According to r²SCAN, Mg2Cu (space group #70) has an ε2^inter(3 eV) of 4.5 and an ε2^inter(5 eV) of 2.0.
According to r²SCAN, Ca2CuZn (space group P4/mmm) has a density of states at the Fermi level of 0.72 per eV per atom.
At the r²SCAN level, Sc3RhIn2AlGe2 (space group #38) shows a principal EFG component Vzz at the Rh site of -4.38 ×10²¹ V/m², a rhodium electric field gradient (EFG) asymmetry parameter of 0.08, a principal EFG component Vzz at the In site of -12.3 ×10²¹ V/m², an indium electric field gradient (EFG) asymmetry parameter of 0.59, an unsigned quadrupole coupling constant (QCC) of In of 230 MHz and a highest NQR transition frequency for In of 37.3 MHz.
At the r2SCAN+rVV10 level, MnSAt (space group #59) shows a density of states at the Fermi level with spin-orbit coupling of 0.39 per eV per atom.
At the r²SCAN level, CaCu3Al5 (space group #63) shows a Ca-3d N(EF) per eV per Ca atom of 0.35, a Cu-3d N(EF) per eV per Cu atom of 0.072 and an Al-3p N(EF) per eV per Al atom of 0.30.
At the r²SCAN level, LaRu2B2 (space group #70) shows a bare plasma frequency ωpl of 2.76 eV, a root mean square (RMS) electron velocity on the Fermi surface of 3.39 ×10⁵ m/s, an interconnect figure of merit ρλ of 24.6 ×10⁻¹⁶ Ω m², a plasma frequency along the direction where it is lowest of 2.09 eV, a highest plasma frequency ωp in any direction of 3.09 eV and a resistivity–mean free path product along the best axis of 19.7 ×10⁻¹⁶ Ω m².
According to r²SCAN, Ta8Pt (space group Fmmm) has a B0 of 216 GPa.
According to r2SCAN+rVV10, C14H18Cl2N2 (space group #5) has an electron DOS mass mde of 3.8 m₀, a Nc at 300 K of 1.8e+20 cm^-3, an energy separation between the two lowest conduction bands of 0.14 eV, a valence-band hole effective mass of 5.1 m₀, a hole density-of-states effective mass of 6.6 m₀ and a VB effective density of states at 300 K of 4.3e+20 cm^-3.
At the r2SCAN+U level, Bi2NiGaO6 (space group #146) shows a number of electrons in occupied 6s states per Bi atom of 1.7, a centre of gravity of the occupied Bi 6s states with respect to the top of the valence band of -8.48 eV, a number of electrons in occupied 6p states per Bi atom of 1.3, a centre of gravity of the occupied Bi 6p states with respect to the top of the valence band of -3.97 eV, a number of electrons in occupied 3d states per Ni atom of 8.2 and a centre of gravity of the occupied Ni 3d states with respect to the top of the valence band of -2.96 eV.
At the r2SCAN+rVV10 level, Rb2CeAcTe4 (space group #10) shows a formation energy per atom of -1.71 eV per atom.
At the r2SCAN+rVV10 level, BaAu2SnSe4 (space group C2221) shows an average QTAIM charge of Ba of 1.52 e, an average QTAIM charge of Au of -0.04 e, an average QTAIM charge of Sn of 1.24 e and an average QTAIM charge of Se of -0.67 e.
At the r²SCAN level, Pd2Ag3Au4 (space group #12) shows a minimum palladium–gold bond distance d_min of 2.81 Å, a minimum palladium–silver bond distance d_min of 2.83 Å and a shortest Ag–Ag distance of 2.84 Å.
At the r²SCAN level, Ca3Ni3Al (space group #63) shows a Ca-3d N(EF) per eV per Ca atom of 0.28, a Ni-3d N(EF) per eV per Ni atom of 0.43 and an Al-3p N(EF) per eV per Al atom of 0.51.
At the r2SCAN+U shifted to the HSE06 gap level, CaNiSi4O10 (space group #3) shows a static refractive index n(0) of 1.62, an ion-clamped dielectric constant of 2.64, a n(589 nm) of 1.64, a long-wavelength Δn of 0.019, a birefringence at 589 nm of 0.023 and a V-number of 55.
At the r²SCAN level, Fe2Ni8Ir (space group #12) shows a slope of ln(magnetic moment) vs. ln(volume) of 0.60 and a bulk modulus of 220 GPa.
At the r2SCAN+U level, BiFe2SnO6 (space group #1) shows an average QTAIM charge of Bi of 1.99 e, an average QTAIM charge of Fe of 1.67 e, an average QTAIM charge of Sn of 2.51 e and an average QTAIM charge of O of -1.31 e.
At the r²SCAN level, BaAg2Sn2 (space group #139) shows an elastic shear modulus of 16.4 GPa, an E-modulus of 44.5 GPa, a Poisson's ratio of 0.36, a ρ of 7.20 g/cm^3, a bulk modulus of 51.1 GPa and an AU of 0.62. When it is measured, the density is 7.47 g/cm³ (ThCr2Si2 type, X-ray density, X-ray diffraction).
At the r²SCAN level, NaLaTe2O8 (space group I-4) shows a splitting of the top two valence bands of 0.00 eV.
At the r2SCAN + spin-orbit coupling level, Ag2SbBr5 (space group #8) shows a magnitude of the valence-band spin splitting of 57 meV, a conduction-electron spin splitting of 5 meV and a k-linear conduction-band spin-splitting coefficient of 0.10 eV Å.
At the r2SCAN+rVV10 level, Cm2Sb (space group #139) shows an energy of formation including the spin-orbit interaction of -0.851 eV per atom and a density of states at the Fermi level with spin-orbit coupling of 0.57 per eV per atom.
At the r²SCAN level, TiNb2Ge (space group #63) shows a real part of the dielectric constant at a wavelength of 633 nm of -3.9 and an ε2 at 633 nm of 22.
According to r²SCAN, Nb2VZn (space group P4/mmm) has an average QTAIM charge of Nb of 0.26 e, an average QTAIM charge of V of 0.22 e and an average QTAIM charge of Zn of -0.74 e.
According to r2SCAN+rVV10, Sr4SiAs4 (space group #137) has a formation energy per atom of -1.21 eV per atom.
According to r2SCAN+rVV10, C8H20ClCrNO3 (space group #5) has a principal EFG component Vzz at the Cr site of 7.02 ×10²¹ V/m², a chromium electric field gradient (EFG) asymmetry parameter of 0.05, an unsigned quadrupole coupling constant (QCC) of Cr of 25.5 MHz, a highest NQR transition frequency for Cr of 12.7 MHz, a principal EFG component Vzz at the Cl site of 15.0 ×10²¹ V/m² and a chlorine electric field gradient (EFG) asymmetry parameter of 0.03.
At the r²SCAN level, ScZr2Ru5B2 (space group #127) shows a bare plasma frequency ωpl of 3.07 eV, a root mean square (RMS) electron velocity on the Fermi surface of 2.80 ×10⁵ m/s, an interconnect figure of merit ρλ of 16.5 ×10⁻¹⁶ Ω m², a plasma frequency along the direction where it is lowest of 2.54 eV, a highest plasma frequency ωp in any direction of 3.92 eV and a resistivity–mean free path product along the best axis of 11.0 ×10⁻¹⁶ Ω m².
According to r²SCAN, Y6NiZn5 (space group #65) (remark: metallic, and in good metals electrons carry most of the heat) has a K/G of 1.92, a vl of 4.48 km s⁻¹, a shear sound velocity of 2.48 km s⁻¹, a Debye sound velocity vD of 2.77 km s⁻¹, a Debye temperature θD of 294 K and a minimum lattice thermal conductivity κ_min of 0.67 W/mK.
According to r2SCAN+rVV10, KEuI3 (space group #63) has an E_above_hull of 5 meV/atom, an E_coh per atom of 3.33 eV per atom, a ρ of 4.55 g/cm^3 and an energy of formation including the spin-orbit interaction of -1.778 eV per atom.
At the r²SCAN level, Ti3NbC2P2 (space group #156) shows a mean Bader atomic volume of titanium of 8.7 Å^3, a mean Bader atomic volume of niobium of 12.0 Å^3, a mean Bader atomic volume of carbon of 13.2 Å^3 and a mean Bader atomic volume of phosphorus of 19.1 Å^3.
According to r2SCAN shifted to the HSE06 gap, UP2O8Cl (space group C2/m) has a static refractive index n(0) of 1.77, an ion-clamped dielectric constant of 3.14, a n(589 nm) of 1.83, a long-wavelength Δn of 0.261, a birefringence at 589 nm of 0.294 and a V-number of 18.
According to r2SCAN shifted to the HSE06 gap, CuV(PO4)2 (space group #11) has a calculated offset of the absorption onset above the band gap of 0.04 eV, a direct optical absorption onset E_onset at 10 μm⁻¹ of 3.33 eV, a direct absorption coefficient at 589 nm of 0.00 per μm and a theoretical maximum power conversion efficiency of a 0.5 μm thick solar cell from direct absorption of 7.4 %.
At the r²SCAN level, Co2ZrGe (space group #225) shows a number of electrons in occupied 4p states per Ge atom of 3.2 and an occupied Ge 4p band center relative to the Fermi level of -4.07 eV.
At the HSE06 level, Mn3PtS8 (space group #166) shows a calculated bandgap energy of 1.01 eV.